DFT results

PBEsol (partly with r²SCAN force constants) + T-matrix and Boltzmann transport gives a tin atom occupying a magnesium lattice site (Sn_Mg) in MgO (magnesium oxide) (Fm-3m) (defect charge +2, concentration 1e20 cm⁻³, carrier-phonon scattering not included) (remark: the same calculation in r2SCAN missed its lab check on dopants that give free carriers) a mean rate of pure mass-difference scattering of phonons by defects at 2 THz of 2.5 ns⁻¹, a mean rate of pure mass-difference scattering of phonons by defects at 3 THz of 34 ns⁻¹, a mean rate of pure mass-difference scattering of phonons by defects at 4 THz of 380 ns⁻¹, a mean rate of pure mass-difference scattering of phonons by defects at 6 THz of 64 ns⁻¹, a mean rate of pure mass-difference scattering of phonons by defects at 8 THz of 26 ns⁻¹ and a mean rate of pure mass-difference scattering of phonons by defects at 12 THz of 20 ns⁻¹.
r²SCAN + T-matrix and Boltzmann transport gives an erbium atom occupying a gallium lattice site (Er_Ga) in monoclinic gallium oxide (octahedral Ga site, neutral charge state, defect concentration 1 × 10²⁰ cm⁻³) (remark: this method missed its lab check; the longest shear waves are probably too slow) a mean rate of pure mass-difference scattering of phonons by defects at 1 THz of 0.18 ns⁻¹.